Computed values

formula & case & theory & remark & piezoelectric constant d33 [pm/V] & piezoelectric constant d31 [pm/V] & piezoelectric constant d15 [pm/V] & piezoelectric constant d33,f of a clamped film (along c) [pm/V] \\
\hline
Ca and Hf co-doped wurtzite GaN (8.33% and 8.33% of cation sites, respectively) & zero external stress, random alloy modelled by one Ga40Ca4Hf4N48 SQS, no domain walls & r2SCAN+rVV10 & this method missed its lab check & 5.6 & -2.5 & -4.1 & 3.76 \\